DFT results

In experiments on MgS (Fm-3m), the cohesive energy is 3.83 eV per atom (heats of formation). In experiments on MgS (niningerite, Fm-3m), the formation enthalpy is -348 kJ/mol (298.15 K). When MgS (F-43m) is calculated with the RPA on formation and cohesion (on r2SCAN's orbitals), the formation energy in the random phase approximation is -1.72 eV/atom and the atomisation energy per atom within the random phase approximation (RPA) is 3.77 eV/atom.

We ran r²SCAN on the (20-1) surface of Ga4TiO8 (C2/m) and found that its ionisation energy is 8.17 eV.

We ran r²SCAN on the (310) surface of Ni7Pd3 (C2/m) and found that its E_surf is 1.95 J m-2.

We ran r²SCAN on orthorhombic yttrium nickelate perovskite and found that its energy gain of noncollinear order over the lowest collinear state is 0.0 meV per magnetic atom, its frozen-geometry noncollinear (NCL) energy gain is 0.0 meV per magnetic atom, its energy gain of noncoplanar order over the lowest coplanar or collinear state is 0.0 meV per magnetic atom, its energy gain of the lowest magnetic state found (collinear or noncollinear) over the trial's own order is 0.0 meV per magnetic atom, its net magnetisation per magnetic atom with non-collinear spins allowed is 1.00 μB and its μ₀M (noncollinearity allowed) is 0.22 T.

When monoclinic Ag2CdSiTe3Se (Cm, #8) is calculated with derived from DFT (r2SCAN), the r²SCAN bandgap before the G₀W₀ correction is 0.71 eV.

We ran the RPA on formation and cohesion (on r2SCAN's orbitals) on trigonal Ge2Te3 (P-31m, #162) and found that its atomisation energy per atom within the random phase approximation (RPA) is 2.87 eV/atom and its formation energy in the random phase approximation is 0.01 eV/atom.

When tetragonal AgZn2AlS4 (I-42m, #121) is calculated with r²SCAN, the volume is 20.4 A^3/atom.

When tetragonal NaCd2InTe4 (I-42m, #121) is calculated with DD-r2SCANH with spin-orbit coupling, the DD-r²SCANH direct–fundamental gap difference E_g,dir − E_g is 0.00 eV.

We ran r²SCAN on rhombohedral ScCo4Ge6 (R-3m, #166) and found that its formation energy is 0.16 eV/atom.

We ran AFQMC on cohesion (against r2SCAN+rVV10) on rhombohedral KYTe2 (R-3m, #166) and found that its AFQMC correction to the cohesive energy is -0.07 eV/atom.

We ran HSE06 on Ag2F5 (P-1) and found that its formation energy is -1.07 eV/atom.

We ran r²SCAN on rhombohedral ZnAlAsS (R3m, #160) and found that its calculated min. direct gap is 1.82 eV.

We ran r²SCAN on double perovskite Ba2ScNbO6 (Fm-3m, #225) and found that its calculated E_g is 3.22 eV.

When monoclinic yttrium calcium oxoborate (Cm, #8) is calculated with HSE06, the calculated E_g is 6.25 eV.

We ran r²SCAN on tetragonal chalcocite (cuprous sulfide) and found that its bulk modulus K is 103 GPa.

When a (11-21)-oriented surface of hexagonal NaSrP (P-62m, #189) is calculated with r²SCAN (remark: may be polar), the E_surf is 0.73 J m-2.